crystal	space group	method	result
cubic Mo3Co3C	Fd-3m	r²SCAN + SOC	orbital moments (spins along a, Mo) -0.007 μB
Mn3Ni9Ga3Al	Pm-3m	r²SCAN + SOC	orbital moments (spins along a, Mn) 0.011 μB